First-principles data

With PBEsol, we obtain for an Al3Y2Si2(100) slab [C2/m, No. 12] (film 14.9 angstroms in thickness) a work function of 3.72 eV.